Computed values

r2SCAN meta-GGA predicts that interstitial fluorine (F_{i}) in Ta2N [P-31m] (under 1 bar of F2, if no compound forms) (remark: not checked against measurements) has a log10 of the fluorine solubility (atoms per host atom) at 800 °C of -3.0.

r2SCAN meta-GGA predicts that an O atom (bonded to 3 In; 3.78 Å from the defect) at an O vacancy holding two H (charge +2; as one H on metal and a hydroxyl; the missing O was bonded to 2 In and 1 Ga; nearest metals Ga at 1.8 Å, In at 2.4 Å, Zn at 2.9 Å, In at 3.0 Å and In at 3.7 Å) in amorphous InGaZnO4 (cooled at 270 K/ps) (remark: not checked against measurements; a learned potential made the glass; without the cell's charged background, about 0.2 eV higher per unit of positive charge; with the core hole its sign may differ) has an O 1s binding energy shift without final-state effects, relative to the O average in the defect-free film of -0.63 eV and an O 1s binding energy shift in the initial-state approximation, relative to the same atom without the defect of -0.06 eV.

scalar-relativistic Hartree-Fock predicts that an isolated pair of neutral Al and Mo atoms (lowest electronic state found, relative to the separate atoms) (remark: not checked against measurements) has a V(r = 0.2 Å) of 10102.3 eV, a V(r = 0.25 Å) of 6202.3 eV, a V(r = 0.3 Å) of 4045.8 eV, a V(r = 0.35 Å) of 2790.8 eV, a V(r = 0.4 Å) of 2012.4 eV and a V(r = 0.45 Å) of 1475.8 eV.

ωB97M-V//ωB97X-D3(BJ) predicts that the gas-phase oxidative addition Ru(cod)(CO)2 + NH3 → RuH(NH2)(cod)(CO)2 (cod: 1,5-cyclooctadiene) has an Eckart transmission coefficient for the highest-energy transition state at 100 °C of 4.1, an Eckart transmission coefficient for the highest-energy transition state at 200 °C of 2.3, an Eckart transmission coefficient for the highest-energy transition state at 300 °C of 1.7 and an Eckart transmission coefficient for the highest-energy transition state at 400 °C of 1.5.

optB88-vdW//r2SCAN+rVV10 gives the reaction C6H15O3Si* + H2 → Si(nPr)(OMe)3 + H* at a full inhibitor layer of trimethoxy(propyl)silane (bound by Si(nPr)(OMe)3 → SiC6H15O3* + ½ H2; 1.9 per nm²) on Ru(0001) (clean surface) (1.57 nm² cell) (remark: r2SCAN+rVV10 missed its lab check on layers' densities and losses; a barrierless path may exist; a higher saddle may lie on the way; the reference surface relaxed to a lower form) an E_TS − E(separated reactants) of -0.12 eV and a largest barrier from a minimum on the path itself of 0.62 eV.

transition-state theory on PBE0-D3(BJ)//ωB97M-V predicts that the gas-phase reaction AlBr3 + H2S → AlBr2(SH) + HBr (remark: not checked against measurements; the saddle lies below the separated products; the barrier from the reactants' complex may be much higher) has a log10 k_eff (s⁻¹) per molecule at 100 Pa co-reactant pressure and 200 °C of 2.7, a log10 k_eff (s⁻¹) per molecule at 100 Pa co-reactant pressure and 300 °C of 2.7 and a log10 k_eff (s⁻¹) per molecule at 100 Pa co-reactant pressure and 400 °C of 2.8.

r2SCAN+rVV10 gives the reaction Hf-N + NH3 → Hf-NH2 + H-N of one molecule with one Hf-N bond in Hf2Si2O5N2 in non-crystalline form (at the bond with the lowest transition state found) (remark: barely checked against measurements; a learned potential made the glass; probably about 0.2 eV too low, to judge by coupled cluster on molecules; the search is unsure in glasses with a metal; the attacked bond doesn't fully break; a higher saddle may lie on the way; includes the molecule's move from another atom, where it may react more easily) a barrier height from the molecule's lowest-energy configuration adjacent to the bond of 1.17 eV.

HSE06 on r2SCAN geometries gives an In atom (bonded to 5 O; 2.66 Å from the defect) at interstitial H (charge +1; as a hydroxyl; nearest metals Zn at 2.4 Å, In at 2.7 Å, In at 2.7 Å, In at 2.7 Å and Ga at 3.4 Å) in non-crystalline In–Ga–Zn oxide with [In]:[Ga]:[Zn] = 3:1:2 (remark: such values missed their lab check, which had only other elements; a learned potential made the glass) a QCC C_Q for In-115 of -80 MHz.